[r²SCAN+rVV10] TiSn3S2Se6 (P3m1), Al substituting for Ti, 1 in 4: substitution energy = 1.96 eV
[PBEsol+D3(BJ)] rhombohedral In5GaN6 (R3, rhombohedral), P replacing N (P_{N}) (site 4 of 4), 1 of 12 replaced (remark: doubtful: it includes the strain energy of another functional's geometry): substitution energy = 1.22 eV
[r²SCAN+SOC] K2HfPoO6 (Fm-3m), Zr substituting for Hf, 1 in 4: substitution energy = 0.11 eV
[r²SCAN+SOC] orthorhombic In3Ga5P8 (Amm2, orthorhombic), Si replacing P (Si_{P}) (site 1 of 5), 1 of 16 replaced (remark: doubtful): substitution energy = 1.85 eV